First-principles data

Calculations on the gas-phase protolysis WH2Cp2 + HCOOH → WH2(HCOO)Cp + CpH with ωB97X-D3(BJ) yield a reaction entropy at 298 K and 1 bar of 31.4 J/(mol K) and a zero-point contribution to the reaction enthalpy of -7.2 kJ/mol. With ωB97X-D3(BJ), we obtain for gas-phase silyl group transfer between SiCl4 and SiHCl3 producing Si2Cl6 and HCl a reaction entropy at 298 K and 1 bar of -13.3 J/(mol K) and a zero-point contribution to the reaction enthalpy of -6.7 kJ/mol. With ωB97X-D3(BJ), we obtain for gas-phase silyl group transfer between Nb(CH3)3Cl2 and SiH4 producing Nb(SiH3)(CH3)3Cl and HCl a reaction entropy at 298 K and 1 bar of 2.6 J/(mol K) and a zero-point contribution to the reaction enthalpy of -1.9 kJ/mol. With ωB97X-D3(BJ), we obtain for the gas-phase reaction MoO2Br2 + Si(OH)3(Si(OH)3) → Mo(OSi(OH)3)2Br2 (second reactant: a molecular model of an oxygen vacancy, which is an Si-Si bond; surface modeled: silica) (remark: the new group bends back onto the metal, which a surface may not allow) a reaction entropy at 298 K and 1 bar of -201.4 J/(mol K) and a zero-point contribution to the reaction enthalpy of 11.6 kJ/mol. Calculations on RhCl(CO)2 + N2H4 → Rh(NH2)2Cl(CO)2 (gas phase, oxidative addition) with ωB97X-D3(BJ) yield a reaction entropy at 298 K and 1 bar of -161.7 J/(mol K) and a zero-point contribution to the reaction enthalpy of -1.5 kJ/mol. Calculations on the gas-phase ligand exchange SiF4 + AlH3 → SiHF3 + AlH2F with ωB97X-D3(BJ) yield a reaction entropy at 298 K and 1 bar of 28.0 J/(mol K) and a zero-point contribution to the reaction enthalpy of 5.9 kJ/mol. Calculations on the gas-phase silylation Pt(CH3)2(cod) + SiH4 → Pt(SiH3)(CH3)(cod) + CH4 (cod: 1,5-cyclooctadiene) with ωB97X-D3(BJ) yield a reaction entropy at 298 K and 1 bar of 9.5 J/(mol K) and a zero-point contribution to the reaction enthalpy of 4.5 kJ/mol. With ωB97X-D3(BJ), we obtain for the abstraction reaction Ni(dmap)2(g) + H(g) → Ni(CH3N(CH3)CH2C(CH3)O)(dmap)(g) + H2(g) (dmap: 1-dimethylamino-2-propoxide) a reaction entropy at 298 K and 1 bar of 62.6 J/(mol K) and a zero-point contribution to the reaction enthalpy of -15.3 kJ/mol. With ωB97X-D3(BJ), we obtain for the homogeneous gas reaction in which Ni(CH2CHCH2)2 and BH3 swap ligands to yield NiH(CH2CHCH2) and BH2CH2CHCH2 a reaction entropy at 298 K and 1 bar of 52.1 J/(mol K) and a zero-point contribution to the reaction enthalpy of 3.9 kJ/mol. Calculations on the gas-phase protolysis Ir(acac)(CO)2 + HCOOH → Ir(HCOO)(CO)2 + Hacac (Hacac: acetylacetone (enol), acac: acetylacetonate) with ωB97X-D3(BJ) yield a reaction entropy at 298 K and 1 bar of 14.0 J/(mol K) and a zero-point contribution to the reaction enthalpy of -0.2 kJ/mol. Calculations on the gas-phase reaction HfCp2Cl2 + SiH(OSiH3)3 → Hf(Si(OSiH3)3)CpCl2 + CpH (second reactant: a molecular model of a hydride; surface modeled: silica) with ωB97X-D3(BJ) yield a reaction entropy at 298 K and 1 bar of 17.9 J/(mol K) and a zero-point contribution to the reaction enthalpy of -2.7 kJ/mol. Calculations on the gas-phase reaction Mo(cyclo[CH2CHCHCHCHCHCH])(CO)2 + SiH3NHSiH3 → MoH(cyclo[CH2CHCHCHCHCHCH])(N(SiH3)2)(CO)2 (second reactant: a molecular model of an imide bridge; surface modeled: silicon nitride) with ωB97X-D3(BJ) yield a reaction entropy at 298 K and 1 bar of -202.7 J/(mol K) and a zero-point contribution to the reaction enthalpy of 0.7 kJ/mol. Calculations on the gas-phase reaction Si(OCH3)3(CH2CH2CH3) + Si(NH2)4 → Si(NH2)3(NHSi(OCH3)2(CH2CH2CH3)) + CH3OH (second reactant: a molecular model of an amino group; surface modeled: silicon nitride) with ωB97X-D3(BJ) yield a reaction entropy at 298 K and 1 bar of -11.5 J/(mol K) and a zero-point contribution to the reaction enthalpy of -1.1 kJ/mol. Calculations on the gas-phase oxidative addition Pt(CH3)2(cod) + NH3 → PtH(CH3)2(NH2)(cod) (cod: 1,5-cyclooctadiene) with ωB97X-D3(BJ) (remark: the path may end in a higher isomer of the product) yield a reaction entropy at 298 K and 1 bar of -150.8 J/(mol K) and a zero-point contribution to the reaction enthalpy of 7.6 kJ/mol. Calculations on the gas-phase ligand exchange Al(CH3CH(CH3)O)(CH3)2 + AlCl3 → Al(CH3)2Cl + Al(CH3CH(CH3)O)Cl2 with ωB97X-D3(BJ) yield a reaction entropy at 298 K and 1 bar of -4.2 J/(mol K) and a zero-point contribution to the reaction enthalpy of 0.9 kJ/mol. With ωB97X-D3(BJ), we obtain for the gas-phase oxidative addition Rh(EtCp)(CO) + NH3 → RhH(EtCp)(NH2)(CO) a reaction entropy at 298 K and 1 bar of -158.9 J/(mol K) and a zero-point contribution to the reaction enthalpy of 5.2 kJ/mol. With ωB97X-D3(BJ), we obtain for the gas-phase reaction SiCl3(CH2CH2CH3) + SiH3OH → SiCl2(OSiH3)(CH2CH2CH3) + HCl (second reactant: a molecular model of a lone silanol, in its smallest model; surface modeled: silica) a reaction entropy at 298 K and 1 bar of -17.8 J/(mol K) and a zero-point contribution to the reaction enthalpy of -7.3 kJ/mol. Calculations on the gas-phase oxidative addition Rh(EtCp) + H2 → RhH2(EtCp) with ωB97X-D3(BJ) yield a reaction entropy at 298 K and 1 bar of -135.4 J/(mol K) and a zero-point contribution to the reaction enthalpy of 17.6 kJ/mol. Calculations on the gas-phase ligand exchange Cu(iPr-amd) + Al(CH3)3 → Cu(CH3) + Al(iPr-amd)(CH3)2 (iPr-amd: N,N'-diisopropylacetamidinate) with ωB97X-D3(BJ) yield a reaction entropy at 298 K and 1 bar of -27.9 J/(mol K) and a zero-point contribution to the reaction enthalpy of 4.7 kJ/mol. With ωB97X-D3(BJ), we obtain for the gas-phase protolysis Ir(acac)(CO)2 + H2O2 → Ir(OOH)(CO)2 + Hacac (Hacac: acetylacetone (enol), acac: acetylacetonate) a reaction entropy at 298 K and 1 bar of 28.9 J/(mol K) and a zero-point contribution to the reaction enthalpy of 1.8 kJ/mol. With ωB97X-D3(BJ), we obtain for the gas-phase reaction CH3CH2SH + SiF(OSiH3)3 → HF + Si(OSiH3)3(SCH2CH3) (second reactant: a molecular model of a fluoride; surface modeled: silica) a reaction entropy at 298 K and 1 bar of -38.8 J/(mol K) and a zero-point contribution to the reaction enthalpy of -0.4 kJ/mol. Calculations on the gas-phase reaction Mo(CO)5 + SiH3NHSiH3 → MoH(N(SiH3)2)(CO)5 (second reactant: a molecular model of an imide bridge; surface modeled: silicon nitride) with ωB97X-D3(BJ) (remark: the product's new H bridges the metal and a ligand's carbon) yield a reaction entropy at 298 K and 1 bar of -189.0 J/(mol K) and a zero-point contribution to the reaction enthalpy of -3.9 kJ/mol. Calculations on the abstraction RuCl4(g) + SiCl3(g) → RuCl3(g) + SiCl4(g) with ωB97X-D3(BJ) (remark: a ground state's spin is unsure) yield a reaction entropy at 298 K and 1 bar of 2.4 J/(mol K) and a zero-point contribution to the reaction enthalpy of 1.9 kJ/mol. Calculations on the protonolysis reaction WCl5(g) + N2H4(g) → W(NH2NH)Cl4(g) + HCl(g) with ωB97X-D3(BJ) yield a reaction entropy at 298 K and 1 bar of -16.0 J/(mol K) and a zero-point contribution to the reaction enthalpy of -9.1 kJ/mol. With ωB97X-D3(BJ), we obtain for the gas-phase insertion reaction of SiCl2 with MoCl5 giving Mo(SiCl3)Cl4 a reaction entropy at 298 K and 1 bar of -181.8 J/(mol K) and a zero-point contribution to the reaction enthalpy of 6.7 kJ/mol. Calculations on the gas-phase protolysis MoOF4 + HCOOH → MoO(HCOO)F3 + HF with ωB97X-D3(BJ) yield a reaction entropy at 298 K and 1 bar of -22.0 J/(mol K) and a zero-point contribution to the reaction enthalpy of -7.0 kJ/mol. With ωB97X-D3(BJ), we obtain for gas-phase silyl group transfer between MoO2Cl2 and SiH2Cl2 producing MoO2(SiHCl2)Cl and HCl (remark: a species has a lower, rearranged form) a reaction entropy at 298 K and 1 bar of -9.6 J/(mol K) and a zero-point contribution to the reaction enthalpy of -6.6 kJ/mol. With ωB97X-D3(BJ), we obtain for the gas-phase oxidative addition RhCl(PF3)2 + CH3OH → RhH(CH3O)Cl(PF3)2 (remark: a species has a lower, rearranged form) a reaction entropy at 298 K and 1 bar of -167.4 J/(mol K) and a zero-point contribution to the reaction enthalpy of -2.8 kJ/mol. Calculations on the gas-phase reaction MoO2Br2 + SiF(OSiH3)3 → MoO2BrF + SiBr(OSiH3)3 (second reactant: a molecular model of a fluoride; surface modeled: silica) with ωB97X-D3(BJ) yield a reaction entropy at 298 K and 1 bar of 15.3 J/(mol K) and a zero-point contribution to the reaction enthalpy of -1.7 kJ/mol. With ωB97X-D3(BJ), we obtain for the gas-phase reaction Si(CH3)3(OCH3) + HOSiH2OSiH2OH → Si(CH3)3(OSiH2OSiH2OH) + CH3OH (second reactant: a molecular model of a pair of neighbouring silanols; surface modeled: silica) a reaction entropy at 298 K and 1 bar of -24.1 J/(mol K) and a zero-point contribution to the reaction enthalpy of 1.8 kJ/mol. With ωB97X-D3(BJ), we obtain for the protonolysis reaction TaF5(g) + HCl(g) → TaClF4(g) + HF(g) a reaction entropy at 298 K and 1 bar of 5.7 J/(mol K) and a zero-point contribution to the reaction enthalpy of 4.3 kJ/mol. With ωB97X-D3(BJ), we obtain for the gas-phase reaction Hf(CH3CH2NCH3)4 + SiH3OH → Hf(CH3CH2NCH3)3(OSiH3) + CH3CH2NHCH3 (second reactant: a molecular model of a lone silanol, in its smallest model; surface modeled: silica) a reaction entropy at 298 K and 1 bar of 9.6 J/(mol K) and a zero-point contribution to the reaction enthalpy of 6.0 kJ/mol.